Computed values

We ran PBEsol on HSE06 geometries on the Vac$_{N}$–Fe$_{Ga}$ complex in wurtzite GaN (space group P6$_{3}$mc) (charge +1, spin 5/2, about Cs symmetry) and found that its sum of Fe atomic spin populations is 3.74 electrons, its sum of Ga atomic spin populations is 0.33 electrons and its sum of N atomic spin populations is 0.92 electrons.